{"compound": "PbGe2Se2Te", "space_group": "P3m1", "method": "r2SCAN0", "volume [Å³ per atom]": 27.1}
{"compound": "Rb₂ZnGeSe₄", "space_group": "P4₂/mcm, tetragonal", "method": "HSE06", "energy relative to the I-42m order [meV/atom]": 153.3}
{"compound": "CdHgZn₂S₃Se", "space_group": "Cm, monoclinic", "method": "GGA-PBEsol", "theoretical band gap [eV]": 0.74}
{"compound": "Ga2TaSbO8", "space_group": "Cmmm", "system": "at 12 GPa", "method": "HSE06", "longest distance from Ga to its first shell of neighbours [Å]": 1.957, "change in volume [%]": -4.910}
{"compound": "Ba3SrMg4", "space_group": "P4/mmm", "method": "r2SCAN+D4", "remark": "doubtful: it includes the strain energy of another functional's geometry", "energy of formation [eV per atom]": -0.05}
{"compound": "LiNbRhIn", "space_group": "F4̄3m, cubic", "method": "r²SCAN", "energy of formation [eV per atom]": -0.45}
{"compound": "Ta₃SiC", "space_group": "Cmcm, orthorhombic", "method": "r2SCAN-L", "theoretical band gap [eV]": 0.00}
{"compound": "In₂Al₃N₄Sb", "space_group": "Imm2, orthorhombic", "method": "GGA-PBEsol", "density of states within about 0.2 eV of the Fermi level [states/eV per atom]": 0.145}